r2SCAN molecular dynamics gives the recoil ejection of Ti from the surface of clean TiN(100) after replacing N with 3 Cl at 2.8 nm⁻² (kick along the outward normal to the Ti atom, which has 1 Ti-N and 4 Ti-Cl bonds to the surface and lies 0.48 Å below the highest atom, 0.71 nm² cell at 0 K, one trajectory after a recoil of 9.7 eV) an instantaneous E_k of Ti in the surface-normal direction at 83.67 fs of 1.34 eV, an instantaneous E_k of Ti in the surface-normal direction at 106.13 fs of 1.06 eV, an instantaneous E_k of Ti in the surface-normal direction at 131.39 fs of 0.92 eV and an instantaneous E_k of Ti in the surface-normal direction at 159.46 fs of 0.75 eV.